{"formula": "LiZr2RhIrCuSn2", "sg": "R3m", "case": "temperature: 600, carriers: holes, doping: 19", "xc": "r²SCAN", "μh (AMSET, 600 K, second-best axis) [cm²/Vs]": 13, "POP share of the total hole scattering rate at 600 K (pure crystal) [%]": 91, "polar optical phonon scattering rate of holes in the pure crystal at 600 K [per ps]": 105.7, "AMSET carrier mobility at a p-type doping level of 10¹⁹ cm⁻³ and T = 600 K [cm²/Vs]": 12, "hole conductivity σp from AMSET (10¹⁹ holes/cm³, 600 K) [S/cm]": 19, "maximum p-type power factor along the best axis at 600 K from AMSET [μW/(cm K²)]": 76.9}
{"formula": "copper silver phosphide CuAgP₄", "sg": "P2₁, monoclinic", "case": "temperature: 600, carriers: holes, doping: 19", "xc": "r²SCAN", "μh (AMSET, 600 K, second-best axis) [cm²/Vs]": 144, "POP share of the total hole scattering rate at 600 K (pure crystal) [%]": 62, "polar optical phonon scattering rate of holes in the pure crystal at 600 K [per ps]": 13.1, "AMSET carrier mobility at a p-type doping level of 10¹⁹ cm⁻³ and T = 600 K [cm²/Vs]": 79, "hole conductivity σp from AMSET (10¹⁹ holes/cm³, 600 K) [S/cm]": 127, "maximum p-type power factor along the best axis at 600 K from AMSET [μW/(cm K²)]": 106.6}
{"formula": "yttrium rhodium telluride YRhTe", "sg": "F-43m, cubic", "case": "temperature: 600, carriers: holes, doping: 19", "xc": "r²SCAN", "μh (AMSET, 600 K, second-best axis) [cm²/Vs]": 172, "POP share of the total hole scattering rate at 600 K (pure crystal) [%]": 98, "polar optical phonon scattering rate of holes in the pure crystal at 600 K [per ps]": 34.2, "AMSET carrier mobility at a p-type doping level of 10¹⁹ cm⁻³ and T = 600 K [cm²/Vs]": 124, "hole conductivity σp from AMSET (10¹⁹ holes/cm³, 600 K) [S/cm]": 199, "maximum p-type power factor along the best axis at 600 K from AMSET [μW/(cm K²)]": 30.6}
{"formula": "Ag₂HgSiTe₄", "sg": "I-4, tetragonal", "case": "temperature: 600, carriers: holes, doping: 19", "xc": "r²SCAN", "μh (AMSET, 600 K, second-best axis) [cm²/Vs]": 19, "POP share of the total hole scattering rate at 600 K (pure crystal) [%]": 92, "polar optical phonon scattering rate of holes in the pure crystal at 600 K [per ps]": 119.5, "AMSET carrier mobility at a p-type doping level of 10¹⁹ cm⁻³ and T = 600 K [cm²/Vs]": 19, "hole conductivity σp from AMSET (10¹⁹ holes/cm³, 600 K) [S/cm]": 30, "maximum p-type power factor along the best axis at 600 K from AMSET [μW/(cm K²)]": 13.0}
{"formula": "Cd₂SbAs", "sg": "P2₁/c, monoclinic", "case": "temperature: 600, carriers: holes, doping: 19", "xc": "r²SCAN", "μh (AMSET, 600 K, second-best axis) [cm²/Vs]": 68, "POP share of the total hole scattering rate at 600 K (pure crystal) [%]": 97, "polar optical phonon scattering rate of holes in the pure crystal at 600 K [per ps]": 65.5, "AMSET carrier mobility at a p-type doping level of 10¹⁹ cm⁻³ and T = 600 K [cm²/Vs]": 66, "hole conductivity σp from AMSET (10¹⁹ holes/cm³, 600 K) [S/cm]": 160, "maximum p-type power factor along the best axis at 600 K from AMSET [μW/(cm K²)]": 28.7}